First-principles data

r2SCAN predicts that Sc on Si's site next to a vacancy of Si in 4H-SiC (space group P63mc) (on the quasi-cubic site of Si and the quasi-cubic site of Si, net spin 1 μB at charge 0 and 2 μB at charge -1) (remark: the same atoms are lower as another defect; the spin is unsure; may be a broken-symmetry spin state; such energies were too low in their lab check) has a vertical emission energy for recombination of a conduction band electron with the defect in charge state 0 of 1.45 eV, a Franck-Condon photoionization energy for electron release from charge -1 of 2.21 eV, a vertical emission energy for radiative capture of a hole by the defect in charge state -1 of 0.40 eV and a Franck-Condon photoionization energy for hole release from charge 0 of 1.16 eV. DD-r²SCAN predicts that a nearest-neighbor C_{O}–V_{O} pair in alpha-Al2O3 (total spin moment of 0 μB in the +2 charge state and 1 μB in the +1 charge state, with a metastable structure in the +1 charge state) (remark: it has rearranged away from the named sites; a lower electronic state was found; such values missed their lab check) has a vertical emission energy for recombination of a conduction band electron with the defect in charge state +2 of 2.60 eV, a Franck-Condon photoionization energy for electron release from charge +1 of 8.18 eV, a vertical emission energy for radiative capture of a hole by the defect in charge state +1 of 1.97 eV and a Franck-Condon photoionization energy for hole release from charge +2 of 7.55 eV. HSE06 gives a Ni_{i} center in monoclinic HfO2 (space group P21/c, #14) (spin magnetic moments of 1 and 0 μB in charge states +1 and 0, respectively) (remark: a lower electronic state was found; the host also self-traps holes; such energies were too low in their lab check) a vertical emission energy for radiative capture of a hole by the defect in charge state 0 of 2.84 eV.